Simulation summary

Within DFT (LDA), ordered Ta0.75Nb0.25C (space group Pm-3m, cubic) is found to have an energy of mixing ΔE_mix (reference states: TaC and NbC, both in space group Fm-3m) of -2.284 meV atom⁻¹.

ordered Ta0.5Nb0.5C (space group P4/mmm, tetragonal) was studied in DFT-PBE, where its energy of mixing ΔE_mix (reference states: TaC and NbC, both in space group Fm-3m) equals -3.503 meV atom⁻¹.